Simulation summary

At the evGW@r2SCAN level, Cd₂Pb₄SSe₄Te in C2 (biaxial ε∥ = +1.6%, (100) plane) shows a calculated smallest direct gap of 1.192 eV.